1. Hg₂SeTe [I-42m]: sX-LDA theoretical band gap 0.00 eV
2. Y₂TaMoCSi₂ [Cm], lattice fixed to that of Y₂CrMoCSi₂: r2SCAN+rVV10 DOS near EF (about ±0.2 eV) 0.364 states/eV per atom
3. AgInP₂SeS₅ [P1]: B1WC theoretical band gap 2.14 eV
4. LaGaWO6 [P312]: DD-RSH-CAM theoretical lowest direct bandgap 5.446 eV
5. PbGe3SSe3 [Cm]: BLYP directionally averaged hole effective mass (harmonic mean) 0.111 m_0
6. hafnium tantalum selenide (Hf₃TaSe₈) [P-3m1]: HSE06 (remark: doubtful: it includes the strain energy of another functional's geometry) ΔEf -1.35 eV atom⁻¹
7. K₃SiF₇ [P4/mbm]: r2SCAN (remark: doubtful) directionally averaged hole effective mass (harmonic mean) 5.899 m_0
8. VS₂H [R3m]: r2SCAN-L effective mass of electrons 1.01 m_0
9. Li14MnCuO9 [P3], +1% biaxial strain in the (0001) plane: PBEsol+DMFT largest lasting magnetic moment of any d shell in the paramagnetic regime 4.695 μ_B, largest equal-time local magnetic moment of any d shell 4.724 μ_B
10. Cr6SnSi [R-3]: LDA DOS near EF (about ±0.4 eV) 0.813 states/eV per atom
11. CuCo₂Sn₂ intermetallic [Pmma], ε_biax = +1.6% in the (100) plane: PBEsol DOS near EF (about ±0.2 eV) 0.693 states/eV per atom, spin polarization ratio near the Fermi energy -19.81 %, largest single-site spin moment (m_max) 0.378 μ_B, elastic strain energy 6.539 meV atom⁻¹, mean in-plane stress (negative in compression) 4.533 GPa
12. zinc indium antimonide (Zn₂InSb₂) [I4/mmm], ε_biax = -1.2% in the (110) plane: HSE12s cell volume per atom 25.3 Å3/atom